DFT results

compound & space group & case & theory & remark & top optical phonon [cm-1] \\
\hline
CsFeF6 & R-3m & - & DFT (PBEsol) & without LO-TO splitting & 671 \\
tetragonal HfZr4In & P4/mmm & - & PET-OMat-S (machine-learned potential) & without LO-TO splitting & 166 \\
rhombohedral Sc5SeTe4 & R-3m & - & MACE-MPA-0 (machine-learned potential) & without LO-TO splitting & 196 \\
tetragonal Sc2Rh4Zn2B & I4/mmm & - & MACE-MPA-0 (machine-learned potential) & without LO-TO splitting & 520 \\
orthorhombic SnClF3 & Cmcm & pressurized to 4 GPa & r²SCAN+D3(BJ) & without LO-TO splitting & 692 \\
trigonal NaTlZn2P2 & P-3m1 & - & r2SCAN meta-GGA & without LO-TO splitting & 354 \\
orthorhombic Rb3ReO4 & Imm2 & - & DFT (PBEsol) & without LO-TO splitting & 860 \\
orthorhombic PtCoNi14 & Amm2 & - & MACE-MPA-0 (machine-learned potential) & without LO-TO splitting & 285 \\
triclinic MnAu2Ag6 & P-1 & - & DFT (PBEsol) & without LO-TO splitting & 180 \\
monoclinic TaAl6 & C2/m & - & PET-OMAD-S (machine-learned potential) & without LO-TO splitting & 348 \\
monoclinic Pb5Ge4Si7 & Pm & - & PET-MAD-S 1.6 (machine-learned potential) & without LO-TO splitting & 434 \\
orthorhombic TiW2Ga3 & Cmmm & - & DFT (PBEsol) & without LO-TO splitting & 294 \\